| formula | space group | system | method | exothermicity of the H2O uptake reaction [eV per molecule] | first-step gravimetric H2O capacity [%] |
|---|---|---|---|---|---|
| NdOCl | P4/nmm | species: H2O | r2SCAN | 1.02 | 9.2 |
| Mg2ZnCl6 (magnesium zinc chloride) | I-42d | species: H2O | r2SCAN | 0.92 | 11.0 |
| Ba2ThO4 (barium thorium oxide) | Pbam | species: H2O | r2SCAN | 1.59 | 6.3 |